Crystal  Space group  Case  Method  Remark  Result
α-quartz silicon dioxide  -  Cu–Zr defect pair (Cu_i–Zr_Si), charge 0, spin 1/2, about C1 symmetry, nucleus: Cu with 3 O at 2.13 to 2.44 Å and 1 Zr at 2.61 Å, part of the defect and with the most spin  r²SCAN on HSE06 geometries  transition-metal guests' couplings missed their lab check; this charge is never the stable one; the orbital term is left out, and may be large  axial ⁶³Cu hyperfine coupling b (A∥ = a + 2b) 25.7 MHz
titanium disilicide  Cmcm, No. 63  vacancy-assisted Ir migration, replacing titanium, paired with a titanium vacancy, with a < c < b  RPBE on r²SCAN geometries  not checked against measurements  solute-vacancy binding energy (positive if they attract) 0.16 eV
molybdenite (molybdenum(IV) sulfide)  P63/mmc, No. 194  P–Cl defect pair (PS–ClS), 2H polytype, experimental lattice constants, charge state 0  r²SCAN  -  Bader charge of Mo (mean over 3 atoms 1.8 Å from the defect's centre) 1.15 e; Bader charge of S (mean over 11 atoms 3.5 Å from the defect's centre) -0.62 e
a-In–Ga–Zn–O with cation ratio In:Ga:Zn = 2:3:1  -  O atom (bonded to 1 In and 2 Ga; 3.71 Å from the defect) at an O vacancy (charge +2; the missing O was bonded to 1 In and 2 Ga; nearest metals In at 2.0 Å, Ga at 2.3 Å, Ga at 2.5 Å, Ga at 3.5 Å and Ga at 3.7 Å)  r²SCAN  such values missed their lab check; a learned potential made the glass; includes a lasting rearrangement of the glass  quadrupole coupling C_Q of ¹⁷O 5.14 MHz; field-gradient asymmetry η 0.50
Si0.5Ge0.5(100)-2×1 with 1 ML of H (one on every dimer atom)  -  Al atom (in C6H18AlN3; bonded to 3 N, and to Ge of the surface) of reacted Al(NMe2)3 (inserted into a surface Ge-Si bond), coverage 0.82 × 10¹⁴ cm⁻²  r²SCAN ΔSCF on r²SCAN+rVV10 geometries  not checked against measurements; one random arrangement of the alloy; other products may be lower  core-level Al 2p3/2 binding-energy shift (relative to Al bonded to 3 N in gaseous Al(NMe2)3) -1.00 eV; initial-state part of the Al 2p3/2 shift (relative to Al bonded to 3 N in gaseous Al(NMe2)3) 0.90 eV; final-state (screening) part of the Al 2p3/2 shift (relative to Al bonded to 3 N in gaseous Al(NMe2)3) -1.90 eV
molybdenum  Im-3m, No. 229  cleavage along a (100) plane doped with In at Mo sites, Γ_In = 2.52 nm⁻² (1 per 4 primitive 2D cells), cell charge q = 0, cleaved between atomic planes spaced by 1.58 Å  RPBE on rescaled r²SCAN geometries  the same calculation in r2SCAN missed its lab check; may be of another magnetic state  change in the relaxed work of separation per In atom (its segregation energy from the crystal to the new surface, negative if it embrittles) -2.94 eV; relative change in the relaxed work of separation (from the pure crystal's) -19.6 %
corundum (aluminium oxide)  -  Re on the Al site (ReAl), charge -1, spin 1/2, about C1 symmetry, nucleus: Al with 6 O at 1.81 to 1.99 Å, 3.51 Å from the atom with the most spin  r²SCAN on HSE06 geometries  the isotropic part lacks core polarization  isotropic ²⁷Al hyperfine coupling a 9.41 MHz; axial ²⁷Al hyperfine coupling b (A∥ = a + 2b) 0.89 MHz
AlIr  Pm-3m, No. 221  bound Br–vacancy pair, with the vacancy on the Ir site,  PBEsol on rescaled r²SCAN geometries  not checked against measurements; the real crystal is probably full of vacancies, unlike this ideal one; the small cell strains the interstitial, raising its energy  log10 of the vacancies per host atom needed to trap half of the Br (100 °C) -73.8; log10 of the vacancies per host atom needed to trap half of the Br (400 °C) -41.3; log10 of the vacancies per host atom needed to trap half of the Br (800 °C) -26.1
Si3H8* → SiH3SiHSiH3* + H* on Cl-precovered, Si-terminated Mo3Si(110) (8.9 Cl/nm²)  -  surface cell area 1.35 nm²  RPBE//rev-vdW-DF2  not checked against measurements; the layer rearranges into a higher form than its reference, and a lower one may exist  reaction energy (each species adsorbed separately) 1.90 eV
monoclinic zirconium oxide  -  Y on the Zr site (YZr), charge 0, spin 1/2, about C1 symmetry, nucleus: O with 3 Zr at 2.06 to 2.18 Å, 2.68 Å from the atom with the most spin  r²SCAN on HSE06 geometries  a lower, rearranged state exists  net spin on the atom (in its Voronoi cell) 0.084 electrons
amorphous In-Ga-O with In:Ga = 1:2  -  11 non-hydroxyl O atoms (those within 4 Å of the defect) at interstitial H (charge -1; as a hydroxyl; nearest metals Ga at 2.4 Å, Ga at 2.5 Å, Ga at 2.7 Å, Ga at 2.8 Å and In at 3.2 Å)  r²SCAN  not checked against measurements; a learned potential made the glass; it may ionize in a larger cell; metals trap two of the electrons, and in HSE06 such forms are almost never as stable as charge +1; without the cell's charged background, about 0.2 eV higher per unit of positive charge  mean initial-state O 1s binding-energy shift (relative to the same atoms without the defect) -0.02 eV
a-In–Ga–Zn–O with cation ratio In:Ga:Zn = 1:4:1  -  Ga atom (bonded to 4 O at 1.82 to 1.89 Å), undefected host, quenched structure no. 8  HSE06 on r²SCAN geometries  such values missed their lab check; a learned potential made the glass  quadrupole coupling C_Q of ⁷¹Ga 21.1 MHz
o-phase Hf0.5Zr0.5O2 with W(001) top and bottom electrodes  -  W atom (bonded to 1 N at 1.90 Å and 9 W at 2.66 to 3.40 Å; bonded to the added N; in the electrode's outer plane that the polarization points away from) at N on O's site (1.8 Å into the orthorhombic Hf0.5Zr0.5O2 from the electrode's outer plane that the polarization points away from) in a stack  PBEsol ΔSCF on r²SCAN geometries  atoms' shifts narrowly missed their lab check; one small model of the interface  core-level W 4f binding-energy shift (relative to the same atom without the defect) 0.13 eV; initial-state part of the W 4f shift (relative to the same atom without the defect) 0.06 eV; final-state (screening) part of the W 4f shift (relative to the same atom without the defect) 0.07 eV
added nickel atom in amorphous SiO2 of low density  -  +1 charge state, Fermi level at the middle of the gap, averaged over supercells using the most stable site in each  r²SCAN+rVV10 on r²SCAN geometries  not checked against measurements; the glass is a bond-switching model  solution energy (against bulk Ni) 2.45 eV; solution energy (against a free Ni atom) -2.40 eV
one Cl atom replacing one O atom in amorphous In-Ga-Zn oxide (In:Ga:Zn atomic ratio 1:1:2)  -  O site, pre-defect nearest-neighbor distances 1.94 Å (Zn), 2.00 Å (Zn), 2.12 Å (In), 2.14 Å (Ga)  HISS  a learned potential made the glass; not checked against measurements; one site in one model; includes a lasting rearrangement of the glass  reaction energy of filling the O vacancy (negative if favourable) (from ½Cl2, charge 0 when empty and +1 when filled, Fermi level at the conduction band minimum) -1.78 eV; reaction energy of filling the O vacancy (negative if favourable) (from ½Cl2, charge +2 when empty and +1 when filled, Fermi level at the conduction band minimum) -3.61 eV
(2×2) fcc-hollow O adlayer (0.25 ML) on Ir(111) with a further 3.9 F per nm² adsorbed  -  reaction F(g) → F(surface), 1.02 nm² surface cell  rev-vdW-DF2//r²SCAN+rVV10  r2SCAN+rVV10 missed its lab check  mean reaction energy (from zero up to this coverage) -3.67 eV